According to LDA, TaMoN2 [P-6m2] has a near-Fermi-level density of states (DOS, window half-width ≈ 0.2 eV) of 0.441 states/eV per atom and a mean magnitude of the group velocity on the Fermi surface of 4.898 10⁵ m/s.